DFT results

According to r2SCAN meta-GGA, Zr₆MnP₂ (space group P6̄2m, hexagonal) has a mean Bader charge (Zr) of 0.97 e, a mean Bader charge (Mn) of -1.84 e and a mean Bader charge (P) of -1.98 e. According to r2SCAN+rVV10, Y₂SnSe (space group R3̄m, rhombohedral) has a field gradient Vzz (Y) of 0.77 ×10²¹ V/m², a field gradient's asymmetry (Y) of 0.00, a field gradient Vzz (Sn) of -2.79 ×10²¹ V/m², a field gradient's asymmetry (Sn) of 0.00, a field gradient Vzz (Se) of -4.42 ×10²¹ V/m² and a field gradient's asymmetry (Se) of 0.00. According to r2SCAN meta-GGA, YP₅O₁₄ (space group P1, triclinic) has a nearest neighbours (P–O) of 1.46 Å and a nearest neighbours (Y–O) of 2.27 Å. According to r2SCAN meta-GGA, MgCuAu₁₄ (space group P4/mmm, tetragonal) has a wavelength (dip in reflectance) of 460 nm and a reflectance (dip in reflectance) of 42 %. At the r2SCAN shifted to the HSE06 gap level, NaIn(TeO₃)₂ (space group Pbca, orthorhombic) shows a refractive index at 589 nm (along a) of 2.03, a refractive index at 589 nm (along b) of 2.01 and a refractive index at 589 nm (along c) of 2.02. According to r2SCAN meta-GGA, La₆C₂NF₃ (space group C2/m, monoclinic) has a states at the Fermi level per eV per atom of its element (La 5d) of 0.59, a states at the Fermi level per eV per atom of its element (La 4f) of 0.083, a states at the Fermi level per eV per atom of its element (C 2p) of 0.056, a states at the Fermi level per eV per atom of its element (N 2p) of 0.025 and a states at the Fermi level per eV per atom of its element (F 2p) of 0.025. According to r2SCAN meta-GGA, BaMg₃Au (space group Pm3̄m, cubic) has a states at Fermi level with spin-orbit coupling of 0.26 per eV per atom. At the r2SCAN meta-GGA level, Sc₃Rh₄Cu (space group R3̄m, rhombohedral) shows a mean Bader basin volume (Sc) of 9.7 Å³, a mean Bader basin volume (Rh) of 20.4 Å³ and a mean Bader basin volume (Cu) of 12.9 Å³. At the r2SCAN meta-GGA level, Ba7In2Se6F8 (space group C2/m) shows a field gradient Vzz (In) of -8.99 ×10²¹ V/m², a field gradient's asymmetry (In) of 0.41, a quadrupole coupling size (In) of 168 MHz and a highest NQR line (In) of 27.6 MHz. According to r2SCAN+U, FePa₂GeO₈ (space group Cmmm, orthorhombic) has a sizes of spin moments (with spin-orbit coupling, Fe) of 3.36 μB. According to r2SCAN meta-GGA, MgHfZr6 (space group P4/mmm) has a states at the Fermi level of 1.24 per eV per atom. At the r2SCAN meta-GGA level, Zr₂MnPd (space group P4/mmm, tetragonal) shows a width of hyperbolic range of 0.00 eV and a mean interband ε2 from 800 to 2500 nm of 33. According to r2SCAN meta-GGA, Y₂CrCoSi₂C (space group Cm, monoclinic) has a quadrupole coupling size (Co) of 20.8 MHz, a highest NQR line (Co) of 4.37 MHz, a field gradient Vzz (C) of -2.89 ×10²¹ V/m² and a field gradient's asymmetry (C) of 0.41. According to r2SCAN meta-GGA, Sr₂Zn₁₅Al₂ (space group R3̄m, rhombohedral) has a resistivity times mean free path along worst axis of 22.8 ×10⁻¹⁶ Ω m². According to r2SCAN meta-GGA, Ca₅MgGa₂ (space group I4/mcm, tetragonal) has a formation energy of -0.3 eV per atom. At the r2SCAN meta-GGA level, La₂Ga₂Al₅ (space group P4/mmm, tetragonal) shows a reflectance (450 nm) of 67 %, a reflectance (550 nm) of 67 %, a reflectance (633 nm) of 64 % and a reflectance (650 nm) of 64 %.